DFT results

According to DFT-LDA, CaH2S2 (P-3m1) has a mean atomic volume of 17 Å³/atom. At the HISS level, C6FI2N3O6 (C2) shows a calculated minimum vertical band gap of 3.604 eV. According to AM05, GeTiO3 (P4mm) (at 4 GPa) has a mean atomic volume of 12 Å³/atom. According to SevenNet-0 (machine-learned potential), Al4ZrGeO10 (Amm2) has a mean atomic volume of 11 Å³/atom. At the r²SCAN+rVV10 level, TiMn2S6 (C2/m) (at 1 GPa) shows a highest spin magnetic moment among all atomic sites of 3.098 μ_B. According to HSE06 hybrid DFT, CoPtAs (P4/nmm) (fixed CoNiAs cell) has a density of states within about 0.2 eV of the Fermi energy of 0.207 states/eV per atom. According to mBEEF, Cd2Pd6B (Fm-3m) has a density of states within about 0.2 eV of the Fermi energy of 0.299 states/eV per atom. According to r2SCAN meta-GGA, CaRhCoP2 (I-4m2) (at 16 GPa) has a unit-cell parameter a of 3.824 angstrom, a c lattice constant of 9.259 angstrom, a density of 6.473 g/cc, an avg. NN distance r_NN of 2.369 angstrom, a minimum distance from Co to its nearest neighbors of 2.266 angstrom and a maximum first-shell Co–neighbour separation r_max of 2.266 angstrom. According to TASK, Mg6NAsBi2 (Fm-3m) has a calculated minimum vertical band gap of 1.766 eV. At the r2SCAN meta-GGA level, Co7GeSi6 (P4/mmm) shows a density of states within about 0.4 eV of the Fermi energy of 0.380 states/eV per atom, a spin polarization ratio near the Fermi energy of -40.18 % and a highest spin magnetic moment among all atomic sites of 0.887 μ_B. At the DFT (PBEsol) level, Sc3Rh2Ag3 (P-62m) shows a density of states within about 0.2 eV of the Fermi energy of 0.567 states/eV per atom. At the PBEsol+DMFT level, TiCo3 (R-3m) (fixed WCo3 cell) shows a largest lasting magnetic moment of any d shell in the paramagnetic regime of 0.398 μ_B, a maximum instantaneous local moment of a d shell of 1.621 μ_B and a mass enhancement factor of 1.575. According to PET-OMat-S (machine-learned potential), TiSeO5 (C2/c) has a mean atomic volume of 14 Å³/atom. At the DFT (PBEsol) level, Mg3MoN3 (Cmcm) shows a mean atomic volume of 11 Å³/atom. According to r2SCAN meta-GGA, MnFe4Co2Pd (I4/mmm) has a net magnetic moment μ of 2.4 μ_B/atom. According to HSE06 hybrid DFT, CaMoO3 (I4/mcm) (fixed SrMoO3 cell) has a calculated E_gap of 0.0 eV. According to DFT-LDA, ScPdNS (P4/mmm) has a formation energy per atom of -1.0 eV/atom. According to PET-OMat-S (machine-learned potential), Sr2CoPt3Si4 (P-4m2) has a mean atomic volume of 18 Å³/atom. According to r2SCAN meta-GGA, Cr2NiAu (P4/mmm) (+2.4% uniaxial strain along [110], other dimensions held) has a density of states within about 0.4 eV of the Fermi energy of 1.184 states/eV per atom, a highest spin magnetic moment among all atomic sites of 3.479 μ_B, a strain energy of 4.544 meV per atom and a uniaxial normal stress (compression negative) of 4.522 GPa. At the PET-OMAD-S (machine-learned potential) level, Y2Ge2Te7 (C2/m) shows a formation energy per atom of -0.4 eV/atom. According to mTASK, HfVNi4 (Pmmn) has a density of states within about 0.4 eV of the Fermi energy of 0.607 states/eV per atom. At the PET-OMat-S (machine-learned potential) level, LaZn2In (Fm-3m) shows a lowest ω_opt(Γ) (< 0 if imaginary) of 101.3 1/cm. At the DFT (PBEsol) level, CsBrF2 (P63/mmc) shows a direction-averaged optical dielectric constant of 2.204, a zero-frequency electronic refractive index (directional average) of 1.485 and an optical birefringence (extraordinary minus ordinary) of 0.181. At the LAK level, K3NbO2SeS (Cmm2) shows a calculated E_gap of 3.3 eV.